DFT results

With B3PW91, we obtain for ZrRb2ClBr5 [#107] a cell volume per atom of 37 Å^3/atom.
Calculations on Ti4ZnInN2 [P-6m2] with HSE06 yield an electronic DOS in a window of about ±0.2 eV centered on the Fermi energy of 0.320 states/eV per atom, a Hill-averaged shear modulus GH of 108.3 GPa, an E_VRH of 263.4 GPa, a single-crystal elastic constant C11 of 305.6 GPa, a single-crystal elastic constant C12 of 82.03 GPa and a single-crystal elastic constant C13 of 85.45 GPa.
With PBEsol, we obtain for ScMgSi2 [#123] (using the MgScGe2 cell parameters) a lowest zone-center optical phonon frequency (negative if imaginary) of 126.9 1/cm.
With HISS, we obtain for Be2HgCd2S5 [#160] an electron effective mass of 0.25 mₑ.